Calculated properties

According to PBEsol+U, Cl_O in Ba1 Cu2 O4 (I4₁/a) (on 1 of 16 sublattice sites) has a net magnetic moment of the simulation cell (spin only) of 1 μB and a maximum local spin moment of 0.480 μB.

At the HSE06 level, the (100) surface of Sr4BiTe2Br (I4/mmm) (9.9 Å film) shows a nearest-neighbor distance averaged over all atoms of 3.262 angstrom, a height difference between the highest and lowest nuclei in the film of 6.842 angstrom and a shortest interatomic distance of 3.179 angstrom.

According to PBEsol, Ag2 Y3 Zn1 (P-3m1) has a volume of 22.6 Å³ per atom.

According to PET-OMAD-S (machine-learned potential), Ir5 Mo4 V1 (P4/mmm) (remark: without LO-TO splitting) has a highest phonon wavenumber at q = 0 (without LO–TO splitting) of 283 cm^-1.